Calculated properties

r²SCAN+rVV10 gives a C atom (in C5HF6O2, which has no bond to the surface; bonded to 3 F and C; one of 2 alike) of reacted hexafluoroacetylacetone (enol) (split into C5HF6O2 (with no bond to the surface) and H (on N)) on GaN(0001), with NH2 on three in four of the top Ga atoms and NH3 on the rest (coverage 0.95 per nm²) (remark: the slab has an unscreened polarization field; other products may be lower) a shortest bond length C-F of 1.34 Å, a longest bond length C-F of 1.36 Å, a bond length C-C of 1.54 Å and a height above the adsorbate-free surface's top heavy atom of 3.6 Å.

LDA on r²SCAN+rVV10 geometries predicts that a freestanding (101)-oriented ZrO$_2$ thin film 4 cation layers thick, cut from the ferroelectric orthorhombic Pca2_1 phase (polar axis c, with 1 × (F⁻ added on the positive face and O replaced by F on the negative face) per 37 Å² cell) (remark: not checked against measurements; the bare film is only metastable) has an energy change from the bare film (per pair of charges put on the faces, taking up HF and giving off H2O, negative if favorable) of -3.232 eV.

harmonic transition-state theory on RPBE//rev-vdW-DF2 predicts that Rh(CH$_2$CHCH$_2$)(CO)$_2$* → Rh(CH$_2$CHCH)(CO)$_2$* + H* on Rh(111) precovered with 7.9 O/nm² (1.01 nm² cell) (remark: the layer rearranges into a higher form than its reference, and a lower one may exist; the barrier may be too high, as the path starts above the reactants' lowest state; the search may have missed a lower arrangement of the layer; may be too fast, as any rise to the separated fragments isn't counted) has a log10 of the forward rate constant in s⁻¹ (200 °C) of -4.4, a log10 of the forward rate constant in s⁻¹ (300 °C) of -1.3 and a log10 of the forward rate constant in s⁻¹ (400 °C) of 0.9.

r2SCAN gives Ga vacancy point defect near the junction of GaN(0001) and Al$_{0.5}$Ga$_{0.5}$N lattice-coherent with it in the plane (1.6 Å into the Al0.5Ga0.5N from interface 1, the Ga face, (0001), of GaN against Al0.5Ga0.5N, at a site bonded to 4 N) (remark: one site in one model; a metastable level in HSE06; the defect moves or rebonds away from this site; the same calculation in HSE06 missed its lab check) a transition level above valence band of GaN (+3/+2) of 0.32 eV.

LAK on r²SCAN geometries predicts that the metal with the most spin at an O vacancy holding one H (charge 0; with one electron trapped on metals) in a-InGaO (In:Ga = 1:5) (remark: not checked against measurements; a learned potential made the glass; the isotropic part lacks core polarization; such forms are almost never the stable ones; some sites may ionize in a larger cell) has an isotropic ⁶⁹Ga hyperfine coupling (mean over 17 sites where that is Ga) of 2715 MHz, an isotropic ⁶⁹Ga hyperfine coupling (lowest of 17 sites where that is Ga) of 1113 MHz, an isotropic ⁶⁹Ga hyperfine coupling (highest of 17 sites where that is Ga) of 4098 MHz, a scatter (1σ) of the isotropic ⁶⁹Ga hyperfine coupling (over 17 sites where that is Ga) of 924 MHz, an isotropic ⁶⁹Ga hyperfine coupling (mean over the 13 sites where it's bonded to 3 O) of 2857 MHz and an isotropic ⁶⁹Ga hyperfine coupling (mean over the 4 sites where it's bonded to 4 O) of 2255 MHz.

PBEsol + non-self-consistent spin-orbit coupling on rescaled r²SCAN geometries gives a freestanding 0.42-nm-diameter nanowire oriented along the [100] direction of cubic Nb$_3$Al (triniobium aluminide) in #223 (4 atoms per repeat, as AlNb3, 300 K, current along the wire) (remark: not checked against measurements) a ballistic conductance (Fermi level shifted by -0.2 eV) of 0.778 G₀, a ballistic conductance (Fermi level shifted by -0.1 eV) of 0.0283 G₀, a ballistic conductance (Fermi level shifted by +0.1 eV) of 0.0312 G₀ and a ballistic conductance (Fermi level shifted by +0.2 eV) of 0.828 G₀.

LDA predicts that wurtzite ZnO with Ca on 8.33% of the cation sites ((0001) film at +3% biaxial strain, one quasi-random Zn44Ca4O48 cell, lowest unconstrained path found for polarization reversal in 48 formula units) (remark: not checked against measurements) has a switching barrier of 42.2 meV per formula unit.

PBEsol ΔSCF on HSE06 geometries gives an O atom (bonded to 2 Hf at 2.02 to 2.06 Å and 1 In at 2.04 Å; 3.1 Å from the defect's centre; 1.2 Å into the amorphous HfO2 from the interface) at interstitial H (charge +1; 1.0 Å into the amorphous In2O3 from the interface) in a stack of a-HfO$_2$ on a-In$_2$O$_3$ (remark: atoms' shifts narrowly missed their lab check; one small model of the interface) a core-level O 1s binding-energy shift (relative to the same atom without the defect) of 0.36 eV, an initial-state part of the O 1s shift (relative to the same atom without the defect) of 0.31 eV and a final-state (screening) part of the O 1s shift (relative to the same atom without the defect) of 0.05 eV.

r2SCAN gives an O atom (bonded to 1 In and 3 Zn; 3.28 Å from the defect) at an O vacancy (charge +2; the missing O was bonded to 2 In and 2 Zn; nearest metals In at 2.1 Å, Zn at 2.2 Å, In at 2.6 Å, Zn at 2.8 Å and In at 3.4 Å) in amorphous In-Ga-Zn oxide (In:Ga:Zn = 5:1:3) (remark: such values missed their lab check; a learned potential made the glass) a quadrupole coupling C_Q of ¹⁷O of 2.29 MHz and a field-gradient asymmetry η of 0.41.

r²SCAN+rVV10 predicts that a shorted thin-film capacitor of wurtzite-structured AlN(0001) with Ti-terminated TiN(111) as top and bottom electrodes (8 cation planes thick, rock-salt TiN strained to fit the film, abrupt single-domain model, with 2/3 N added for each outermost cation at its top interface, polarized away from the top interface, planes counted from the interface that the polarization points away from) (remark: not checked against measurements; an electrode reconstructed) has an out-of-plane polar cation-anion offset in cation plane 7 of 0.58 Å and an out-of-plane polar cation-anion offset in cation plane 8 of 0.62 Å.

optB86b-vdW on r²SCAN geometries predicts that Sn migration by the vacancy mechanism in NbB2 in P6/mmm (on Nb's site, paired with a vacancy of Nb) (remark: the same calculation in r2SCAN missed its lab check) has an activation energy of diffusion at a fixed vacancy concentration of 4.47 eV.

HSE06 predicts that a Mg substitutional on Ti in anatase titanium(IV) oxide (net spin 1 μB at charge +1 and 0 μB at charge 0) (remark: the same atoms are lower as another defect) has a mass-weighted displacement ΔQ between the charge states (+1/0) of 2.61 amu^½ Å and a largest displacement of an atom between the charge states (+1/0) of 0.22 Å.

PBE0-D3(BJ)/SMD//B3LYP-D4 predicts that H$_3$PO$_4$-mediated hydrolytic scission of the Si–O bond in aqueous SiF$_3$-OGa(OH)$_2$(H$_2$O) (a molecular model of gallium silicate) (3 further explicit waters, etchant at 1 mol/L, associative path) (remark: this method missed its lab check; the change with temperature is unreliable; the vibrations don't confirm a saddle; the metal has fewer neighbors than in many solids, so may react far more easily than its film; the metal may hold too few waters; forms with a further bridge, which can be much lower, were left out) has a log10 of the Eyring rate per bond in s⁻¹ (80 °C, 1 mol/L of etchant) of 6.2 and a log10 of the Eyring rate per bond in s⁻¹ (160 °C, 1 mol/L of etchant) of 6.8.

RPBE//r²SCAN+rVV10 predicts that the reaction O-H* + SiH2(NEt2)2 → O-SiH2(NEt2)* + HNEt2 (first ligand exchange) on chlorinated α-Al2O3(0001), with 5.1 terminal Cl and 5.1 bridging OH per nm² (1.37 nm² cell) (remark: r2SCAN+rVV10 missed its lab check on barriers; the path ends above the lowest product, and the step's own rise may be far lower) has an overall barrier (largest rise from any state to a later one, desorption included) of 3.74 eV.

r2SCAN gives Nb migration by the vacancy mechanism in Ti2AlC in P63/mmc (on Al's site, paired with a vacancy of Al) (remark: not checked against measurements; an upper bound; activation energies built on it missed their lab check) a migration barrier (within the (001) plane) of 0.72 eV and a top of the highest hop in which the guest moves (above the lowest guest-vacancy pair) of 0.65 eV.

r2SCAN predicts that a Zn atom (bonded to 3 O and 1 H; to 4 O without the defect; 1.80 Å from the defect) at an O vacancy holding two H (charge +2; as one H on metal and a hydroxyl; the missing O was bonded to 4 Zn; nearest metals Zn at 1.9 Å, Zn at 1.9 Å, Zn at 2.1 Å, Zn at 3.2 Å and Zn at 3.4 Å) in amorphous In-Zn oxide (In:Zn = 1:3) (remark: such values missed their lab check; a learned potential made the glass) has a quadrupole coupling C_Q of ⁶⁷Zn of -18.8 MHz and a field-gradient asymmetry η of 0.62.

PBE0-D3(BJ)//ωB97X-D3(BJ) gives the exchange reaction PtF$_6$(g) + SiCl$_4$(g) → PtClF$_5$(g) + SiCl$_3$F(g) (remark: not checked against measurements; DFT didn't confirm the whole path; strong spin-orbit coupling is left out) a transition-state enthalpy at 298 K (relative to the separated reactants, triplet path, step 2 of 2) of -24.6 kJ/mol.

HSE06 predicts that Rh at an interstitial site in 4H-carborundum (4H polytype, charge 0, spin 1/2, about C1 symmetry, nucleus: Si with 4 C at 1.85 to 2.03 Å and 1 Rh at 2.26 Å, 1.97 Å from the atom with the most spin) has a net spin on the atom (in its Voronoi cell) of 0.003 electrons, a net s spin on the atom (in its PAW sphere) of -0.002 electrons, a net p spin on the atom (in its PAW sphere) of -0.006 electrons and a net d spin on the atom (in its PAW sphere) of 0.008 electrons.

r²SCAN + harmonic transition-state theory predicts that a Si3≡Si• dangling bond near the HfSiO$_4$/Si(001) interface (0.6 Å into the Si from interface 1, the upper (001) face of Si against HfSiO4, total charge 0, reaction: Si-H + HF → Si-F + H2) (remark: one path at one site in one model; only H's modes are counted, with one too many at the saddle; no tunnelling; not checked against measurements) has a kinetic isotope effect on the forward rate, hydrogen over deuterium (at 125 °C) of 1.7, a kinetic isotope effect on the forward rate, hydrogen over deuterium (at 400 °C) of 1.2, a kinetic isotope effect on the reverse rate, hydrogen over deuterium (at 125 °C) of 1.1 and a kinetic isotope effect on the reverse rate, hydrogen over deuterium (at 400 °C) of 1.1.

ωB97M-V//ωB97X-D3(BJ) predicts that the exchange reaction CuI(g) + SiH(CH$_3$)$_3$(g) → CuH(g) + SiI(CH$_3$)$_3$(g) (remark: not checked against measurements) has a reaction enthalpy at 298 K of 63.1 kJ/mol, a Gibbs energy of reaction at 100 °C and 1 bar of 66.8 kJ/mol, a Gibbs energy of reaction at 200 °C and 1 bar of 67.7 kJ/mol, a Gibbs energy of reaction at 300 °C and 1 bar of 68.5 kJ/mol and a Gibbs energy of reaction at 400 °C and 1 bar of 69.2 kJ/mol.

r2SCAN gives a Be–Ca defect pair ($\mathrm{Be_{Ga}}$–$\mathrm{Ca_{Ga}}$) in β-gallium sesquioxide (in its lowest form at each charge) (remark: not checked against measurements) a relaxation volume (charge -1, Fermi level at the valence band top) of 4.5 Å³ and a relaxation volume (charge -1, Fermi level at the conduction band bottom) of -2.7 Å³.

r²SCAN+rVV10 on r²SCAN geometries predicts that the recoil ejection of Cl from the surface of initially bare W(110), then modified (added Cl: 14.2 per nm²) (kick along the outward normal to the Cl atom, which has 1 Cl-W bond to the surface and is outermost, 0.85 nm² cell at 0 K) (remark: the same calculation in r2SCAN missed its lab check on differences between elements' cohesive energies) has a frozen-atom removal energy (to take neutral Cl far away with every atom frozen) of 4.10 eV.

RPBE on r²SCAN geometries predicts that Re on Si's site in IrSi in Pnma (rich limits set by the pure elements or spontaneous vacancies, ignoring other compounds) (remark: not checked against measurements) has a solution energy (Ir-rich, Re from bulk Re) of 1.58 eV and a solution energy (Si-rich, Re from bulk Re) of 2.91 eV.

r2SCAN gives an In atom (bonded to 5 O; 2.96 Å from the defect) at interstitial H (charge -1; as a hydroxyl; nearest metals Zn at 2.3 Å, In at 2.6 Å, In at 2.6 Å, Zn at 2.9 Å and In at 3.0 Å) in amorphous indium gallium zinc oxide with an atomic ratio of In:Ga:Zn = 4:1:1 (remark: not checked against measurements; a learned potential made the glass; it may ionize in a larger cell; metals trap two of the electrons, and in HSE06 such forms are almost never as stable as charge +1; without the cell's charged background, about 0.2 eV higher per unit of positive charge; with the core hole its sign may differ) an initial-state In 1s binding-energy shift (relative to its element's mean in the defect-free film) of 0.41 eV and an initial-state In 1s binding-energy shift (relative to the same atom without the defect) of 0.08 eV.